Computed values

1. 4H-SiC in P63mc, vacant carbon site complexed with a vacant carbon site, 4H polytype, charge +1, spin 1/2, on the hexagonal site of C and the quasi-cubic site of C, about Cs symmetry, nucleus: Si with 4 C at 1.88 to 1.90 Å, 3.05 Å from the atom with the most spin, mean of 2 alike: DD-PBE0 on HSE06 geometries (remark: the isotropic part lacks core polarization) ²⁹Si isotropic hf coupling (A_xx + A_yy + A_zz)/3 -19.7 MHz, ²⁹Si dipolar hyperfine coupling T (A∥ = a_iso + 2T) -2.43 MHz
2. SiBr2I2 on Si-terminated Mo3Si(110): rev-vdW-DF2 (remark: this method missed its lab check on binding energies) Gibbs free energy change on adsorption (harmonic) at 200 °C and 10 Pa -0.95 eV, Gibbs free energy change on adsorption (harmonic) at 300 °C and 10 Pa -0.67 eV, Gibbs free energy change on adsorption (harmonic) at 400 °C and 10 Pa -0.40 eV
3. amorphous In-Ga-O with In:Ga = 3:1, In atom (bonded to 5 O at 2.14 to 2.18 Å), no defects, quench #1: r²SCAN (remark: such values missed their lab check, which had only other elements; a learned potential made the glass) ¹¹⁵In NQCC (C_Q) 227 MHz, EFG asymmetry parameter η 0.50
4. As + Mo system (two neutral atoms in free space), head-on impact, CM-frame energies, lowest electronic state obtained: scalar-relativistic CCSD(T) (remark: not checked against measurements) minimum interatomic separation R_min in a collision at 1 eV 1.810 Å, minimum interatomic separation R_min in a collision at 3 eV 1.733 Å, minimum interatomic separation R_min in a collision at 10 eV 1.583 Å, minimum interatomic separation R_min in a collision at 30 eV 1.381 Å, minimum interatomic separation R_min in a collision at 300 eV 0.859 Å, minimum interatomic separation R_min in a collision at 1000 eV 0.621 Å
5. free-standing SnO2 in the rutile structure (P42/mnm, (101) slab, thickness = 6 cation layers), substitutional NH on O sites, 1 per side per 27 Å² cell: r²SCAN+rVV10 (remark: not checked against measurements) average nearest-neighbour bond length in cation plane 1 counted inwards from the surface (mean of upper and lower faces) 2.067 Å, average nearest-neighbour bond length in cation plane 2 counted inwards from the surface (mean of upper and lower faces) 2.060 Å, average nearest-neighbour bond length in cation plane 3 counted inwards from the surface (mean of upper and lower faces) 2.061 Å
6. reaction Al(dmap)Cl* → AlCl* + dmap* on Al-terminated θ-CuAl2(001), dmap: 1-dimethylamino-2-propoxide: optB88-vdW//rev-vdW-DF2 (remark: the same calculation in rev-vdW-DF2 missed its lab check; DFT didn't follow the whole path) transition-state energy relative to the adsorbed reactant 1.16 eV
7. Pca2_1 HfO2 (110) slab in vacuum (8 cation layers), c-axis polarization, 3 HF added to each side of the slab, in-plane cell area 36 Å²: LDA on r²SCAN+rVV10 geometries (remark: not checked against measurements; sensitive to the arrangement of H) magnitude of the vacuum-level offset between the two faces 0.01 eV
8. N occupying the oxygen site in amorphous 2:2:1 In-Ga-Zn oxide, site mean: HSE06 (remark: a learned potential made the glass; not checked against measurements, and a related check on crystals missed; the RPA puts such levels lower in energy) (+1/-1) defect level below the bottom of the conduction band 0.85 eV